Simulation summary

When Rh3Pb2S2 (R-3m) is calculated with PBEsol, the near-Fermi-level density of states (DOS, window half-width ≈ 0.2 eV) is 0.531 states/eV per atom. We ran PBEsol on tetragonal Al4 Cu1 Ni3 (P4/mmm) (+3% strain applied along the [001] axis) and found that its calculated band gap is 0.00 eV. We ran r²SCAN on monoclinic Si6 Ti1 W1 Zr1 (P2) (+1.5% (001) biaxial strain) and found that its lattice constant a is 4.847 Å, its lattice parameter b is 6.688 Å, its lattice constant c is 4.771 Å, its mass density is 6.080 g/cm³, its mean NN distance is 2.582 Å and its distance from tungsten to the closest atom in its first coordination shell is 2.594 Å. When trigonal Al1 Ga1 In1 P3 (P3m1) is calculated with rSCAN, the volume per atom is 22.0 A^3/atom. When rhombohedral Al1 Bi2 O6 Ti1 (R3) is calculated with LDA (remark: doubtful: it includes the strain energy of another functional's geometry), the formation energy from the elements is -2.26 eV atom⁻¹. When hexagonal B1 Fe1 V1 (P-62m) is calculated with revPBE (remark: doubtful), the magnetic moment per atom is 0.18 μB per atom. When InGa3As3Sb (Cm) (+4.5% uniaxial strain along [001], other dimensions held) is calculated with r²SCAN, the mean NN distance is 2.536 Å, the distance from arsenic to the closest atom in its first coordination shell is 2.473 Å and the distance from arsenic to the furthest atom in its first coordination sphere is 2.649 Å. When monoclinic O8 Si1 Sn1 Zn4 (C2/m) is calculated with LAK (remark: doubtful: it includes the strain energy of another functional's geometry), the formation energy from the elements is -1.99 eV atom⁻¹. We ran PBEsol on D022 NbPd3 (+2.4% (100) biaxial strain) and found that its near-Fermi-level density of states (DOS, window half-width ≈ 0.2 eV) is 0.477 states/eV per atom, its ⟨vF⟩ is 4.518 10⁵ m/s, its E_strain is 12.48 meV/atom and its mean in-plane stress σ∥ (positive = tensile) is 5.385 GPa. We ran HSE06@PBE on hexagonal La2 S1 Se2 (P-6m2) (+1.2% (10-10) biaxial strain) and found that its calculated band gap is 2.01 eV. When triclinic Ge1 Hf1 O8 Si2 (P-1) (P = 12 GPa) is calculated with r²SCAN, the lattice constant a is 4.350 Å, the lattice parameter b is 5.128 Å, the lattice constant c is 5.131 Å, the mass density is 6.796 g/cm³, the mean NN distance is 1.787 Å and the average Hf-site bond length (6 nearest neighbors) is 2.019 Å. We ran PET-OMat-S (machine-learned potential) on beta-BaCu2S2 and found that its formation energy from the elements is -0.93 eV atom⁻¹. We ran PBE on Ba2TiTaO6 (P4/mmm) (+2% biaxial strain in the (001) plane) and found that its εzz (z normal to the (001) plane) is -1.271 %. We ran PBEsol on trigonal Al5 As6 Ga1 (P31m) and found that its volume per atom is 22.9 A^3/atom. When elpasolite Cs2NaYF6 (Fm-3m) is calculated with vdW-DF-cx, the polycrystalline shear modulus in the Voigt-Reuss-Hill approximation is 19.39 GPa, the Hill-averaged Young's modulus is 48.34 GPa, the elastic constant C11 is 60.73 GPa, the elastic constant C12 is 17.36 GPa and the elastic constant C44 is 17.99 GPa. When beta-NiZn (Pm-3m) is calculated with PET-MAD-S 1.6 (machine-learned potential) (remark: without LO-TO splitting), the highest phonon wavenumber at q = 0 (without LO–TO splitting) is 253 1/cm.